Simulation summary

Q: What does ωB97M-V/SMD//B3LYP-D4 give for the wet-etch intermediate for breaking the Sn-N bond of Sn(OH)3-NHSn(OH)3 (cluster model for the oxidised surface of Sn nitride) with aqueous HCl (3 further explicit waters, etchant at 1 mol/L, its parts already together, a path on which the metal first binds the new group; at this point: with the bond whole and a new group other than water on the metal)?
A: The WBI of the Sn–N bond to the leaving group is 0.52.